First-principles data

Compound; Symmetry; Theory; Result
Ag5PO4; I-4; r2SCAN+rVV10; total magnetic moment per atom 0.00 μB/atom
InY2Ge2; P4/mbm; r²SCAN; cell volume per atom 22.8 Å3/atom